First-principles data

At the r²SCAN+rVV10 level, vacancy-compensated La-doped Pca2₁ HfO₂, La on 6.25% of cation sites and vacancies on 1.56% of O sites (clamped to the polar phase's (111) plane at -2% biaxial strain, in its own lowest orientation, one quasi-random Hf30La2O63 cell) shows an effective coordination number of La of 6.8, a mean bond distance of La to its bonded neighbours of 2.391 Å, an effective coordination number of Hf of 6.6, a mean bond distance of Hf to its bonded neighbours of 2.115 Å, an effective coordination number of O of 3.3 and a mean bond distance of O to its bonded neighbours of 2.119 Å.
At the r²SCAN+rVV10 level, antipolar orthorhombic (Pbca) HfO2 with La on 12.5% of the cation sites and compensating vacancies on 3.12% of the O sites (clamped to the polar phase's (111) plane at 0% biaxial strain, in its own lowest orientation, one quasi-random Hf28La4O62 cell) shows an effective coordination number of La of 7.0, a mean bond distance of La to its bonded neighbours of 2.420 Å, an effective coordination number of Hf of 6.5, a mean bond distance of Hf to its bonded neighbours of 2.129 Å, an effective coordination number of O of 3.2 and a mean bond distance of O to its bonded neighbours of 2.140 Å.